Calculated properties

Calculations on a surface Al atom (bonded to 3 N, and to F of the adsorbate; level with the adsorbate-free surface's top heavy atom; Al-N 1.81 to 1.90 Å, Al-adsorbate F 1.82 Å; one of 2 alike) beside intact adsorbed WF6 on clean (101̄0)-oriented AlN surface (adsorbed at an areal density of 1.08/nm²) with r2SCAN on r2SCAN+rVV10 geometries (remark: partly dissociated, with a bond stretched by over 18%; at best metastable, as a reacted form is lower) yield a ground-state partial charge on Al from Bader analysis of 2.42 e, a Bader charge of Al with the core hole (hole charge included) of 2.73 e and an initial-state ΔBE(Al 2p3/2) range across like atoms (max − min) of 0.22 eV.
With r2SCAN, we obtain for an aluminum interstitial in Nb₄N₃ (I4/mmm) a q_Bader(Al) of 0.74 e, a μ(Al) of 0.0 Bohr magnetons, a defect relaxation volume of 14.0 Å3 and a nearest Al–Nb separation of 2.36 Å.